Simulation summary

Calculations on a (1 1 0) slab of LaZn3In (Cmme, No. 67) with RPBE (remark: relaxed again to a volume 8% larger than its try's) yield an E_ads(N) from RPBE of -0.10 eV.
Calculations on a (1 1 0) slab of Fe5Co3 (Im-3m, No. 229) with RPBE yield an E_ads(N) from RPBE of -0.57 eV.
Calculations on the (001) surface of Sc4PtGe3 (Pmm2) with RPBE yield an E_ads(N) from RPBE of -0.45 eV.
With RPBE, we obtain for a (1 1 0) slab of RhCuGa2 (Cmme, No. 67) an E_ads(N) from RPBE of 1.27 eV.
Calculations on a (10-10) slab of Zr2SbP (P63/mmc, No. 194) with RPBE yield an E_ads(N) from RPBE of 0.06 eV.
Calculations on a (1 3 1) slab of CaCuSn3 (Cmmm, No. 65) with RPBE yield an E_ads(N) from RPBE of 0.80 eV.
With RPBE, we obtain for a (0 1 0) slab of Sr2Pd3 (Cmce, No. 64) an E_ads(N) from RPBE of 1.22 eV.
Calculations on a (1 0 0) slab of gamma-MgAgSb with RPBE yield an E_ads(N) from RPBE of 1.52 eV.
Calculations on a (0001) slab of Eu2In3Al (P3m1, No. 156) with RPBE yield an E_ads(N) from RPBE of -0.31 eV.
With RPBE, we obtain for a (1 0 3) slab of Dy3SiS2 (Immm, No. 71) an E_ads(N) from RPBE of -0.33 eV.
With RPBE, we obtain for a (1 0 1) slab of L10 CuAu (remark: relaxed again to a volume 8% larger than its try's) an E_ads(N) from RPBE of 2.23 eV.
Calculations on a (1 1 1) slab of ZrGe2 (Fddd, No. 70) with RPBE yield an E_ads(N) from RPBE of -0.18 eV.
With RPBE, we obtain for a (1 1 1) slab of Y3In5 (Cmcm, No. 63) an E_ads(N) from RPBE of -1.25 eV.
With RPBE, we obtain for Sc4SbS3 (P63/mmc, No. 194) (remark: −2.70 eV and −2.09 eV on other faces) an E_ads(N) from RPBE of -2.87 eV.
Calculations on Sc4As3S (Cmmm, No. 65) with RPBE yield an E_ads(N) from RPBE of 0.69 eV.
With RPBE, we obtain for the (001) surface of Zr2MoIn (P4/mmm) an E_ads(N) from RPBE of -2.11 eV.
Calculations on a (01-18) slab of ScTi3N4 (R-3m, No. 166) with RPBE yield an E_ads(N) from RPBE of 1.24 eV.
Calculations on the (10-12) surface of LaAuGe (P63mc) with RPBE yield an E_ads(N) from RPBE of -0.41 eV.
Calculations on Nb4CoGe (P4/mcc, No. 124) with RPBE (remark: −2.32 eV and −2.05 eV on other faces) yield an E_ads(N) from RPBE of -2.48 eV.
Calculations on a (20-21) slab of LaPt6Ga4 (P-6m2, No. 187) with RPBE yield an E_ads(N) from RPBE of 0.81 eV.
Calculations on a (1 1 3) slab of Sc2CoGa8 (P4/mmm, No. 123) with RPBE yield an E_ads(N) from RPBE of -0.18 eV.
With RPBE, we obtain for a (1 1 0) slab of Heusler Co2TiGa an E_ads(N) from RPBE of -1.18 eV.
Calculations on a (01-12) slab of Mg2Ni3P (R-3m, No. 166) with RPBE yield an E_ads(N) from RPBE of -0.06 eV, an E_ads(O) from RPBE of -0.55 eV and a nitrogen adsorption energy minus oxygen adsorption energy calculated with the RPBE functional of 0.49 eV.
Calculations on a (0 1 0) slab of Sr3Hg2Tl (Cmmm, No. 65) with RPBE (remark: relaxed again to a volume 10% larger than its try's) yield an E_ads(N) from RPBE of 0.59 eV.
With RPBE, we obtain for the (001) surface of Nd4Ni3Ga (Pmm2) an E_ads(N) from RPBE of -0.90 eV.
Calculations on a (0001) slab of Y5Ir3 (P63/mcm, No. 193) with RPBE yield an E_ads(N) from RPBE of -1.20 eV.
Calculations on a (10-12) slab of Lu3P2S (P-3m1, No. 164) with RPBE yield an E_ads(N) from RPBE of 0.40 eV.
With RPBE, we obtain for a (1 0 3) slab of LiLaAuGe2 (I-4m2, No. 119) an E_ads(N) from RPBE of -0.44 eV.
With RPBE, we obtain for a (0001) slab of Lu2Zn17 (R-3m, No. 166) (remark: relaxed again to a volume 9% larger than its try's) an E_ads(N) from RPBE of -0.56 eV.
Calculations on the (100) surface of La3Sn (Pm-3m) with RPBE yield an E_ads(N) from RPBE of -2.83 eV.
Calculations on a (1 1 0) slab of BaCu2Ga3 (Cmcm, No. 63) with RPBE yield an E_ads(N) from RPBE of 0.22 eV.
Calculations on a (1 3 0) slab of Ta3GeC (Cmcm, No. 63) with RPBE yield an E_ads(N) from RPBE of -1.54 eV.